First-principles data

| Crystal | Case | Method | Remark | Homogeneous-switching coercive field from the path's steepest slope, forward [MV/cm] | Intrinsic coercive field for backward switching, from the steepest slope of the energy path [MV/cm] |
|---|---|---|---|---|---|
| wurtzite GaN with Ca on 16.7% of the cation sites and Zr on 16.7% of the cation sites | (0001) film at +2% biaxial strain, one quasi-random Ga32Ca8Zr8N48 cell, uniform polarization reversal through the layered hexagonal structure | LDA | the same calculation in r2SCAN+rVV10 missed its lab check; real films switch at far lower fields | 20.3 | 20.5 |
| polar orthorhombic (Pca21) HfO2 with Sc on 6.25% of the cation sites and compensating vacancies on 1.56% of the O sites | (111) film at 0% biaxial strain, one quasi-random Hf30Sc2O63 cell, uniform polarization reversal through the tetragonal structure | r²SCAN | the same calculation in r2SCAN+rVV10 missed its lab check; real films switch at far lower fields | 16.1 | 15.0 |